## β-Si3N4(0001) with 6.0 OH and 6.0 NH per nm², reaction Ru(tmm)(CO)3 → Ru(tmm)(CO)2* + CO (Ru(tmm)(CO)3 = tricarbonyl(trimethylenemethane)ruthenium) at a full inhibitor layer of (dimethylamino)trimethylsilane (bound by SiMe3(NMe2) + H* → SiC3H9* + C2H7N; 2.0 per nm²), less one molecule per cell,, 1.50 nm² cell, gas at 10 Pa
transition-state theory on HSE06-D3(BJ)//r2SCAN+rVV10 results
remark: not checked against measurements; an unconfirmed saddle; the slab has a lower form; with estimated vibrations
E_a(from adsorbed state, 250 °C) in the Arrhenius rate law: 1.69 eV
log10 of the first-order rate constant for reaction of the adsorbed species, in s⁻¹, at 250 °C: -2.7
log k_b (base 10, backward reaction, s⁻¹) at 250 °C: 8.3
log10 of the reaction probability per surface collision at 250 °C: -14.3

## amorphous SiO2 surface bearing 4.1 OH groups per nm², reaction O-H* + Mo(cht)(CO)3 → O-Mo(CO)3(cht·H)* (Mo(cht)(CO)3 = tricarbonyl(cycloheptatriene)molybdenum) at a full inhibitor layer of acetic acid (bound by AcOH + OH* → C2H3O2* + H2O; 3.4 per nm²), less one molecule per cell,, 1.45 nm² cell, gas at 10 Pa
transition-state theory on optB88-vdW//r2SCAN+rVV10 results
remark: not checked against measurements; one patch of a glass that a learned potential made; the slab has a lower form; with estimated vibrations
E_a(from adsorbed state, 250 °C) in the Arrhenius rate law: 1.03 eV
log10 of the first-order rate constant for reaction of the adsorbed species, in s⁻¹, at 250 °C: 1.6
log k_b (base 10, backward reaction, s⁻¹) at 250 °C: 4.8
log10 of the forward rate per site in s⁻¹ at 250 °C, ignoring the reverse reaction: -3.6